Computed values

compound & case & theory & remark & Si IAO charge (ground state) [e] \\
\hline
SiO2 on Si(001) under 1.5% biaxial compression & Si atom (bonded to 3 Si at 2.30 to 2.33 Å; 0.0 Å from the defect's centre; 1.0 Å into the Si from the interface) at a Si dangling bond (backed by three Si, a model of the Pb1 centre) (charge 0; spin moment 1 μB; 1.0 Å into the Si from the interface) in a stack & HSE & one small model of the interface & -0.11 \\